{"formula": "reaction AlCl3* → AlCl2* + Cl* on Al-terminated γ-TiAl(110) precovered with 6.6 I per nm²", "case": "cell cross-section 1.37 nm^2", "xc": "rev-vdW-DF2", "remark": "the barrier may be far too high, as the path may not begin at the reactant's lowest pose; the surface itself rearranges; may include a further rebuilding of the surface", "Al-Cl separation at the saddle point for the dissociating bond [angstrom]": 2.41, "magnitude of the imaginary vibrational wavenumber at the saddle point, slab kept rigid [cm^-1]": 42, "q_Bader(ads) at the TS [e]": -0.17, "ZPVE correction to the forward barrier height [eV]": -0.01}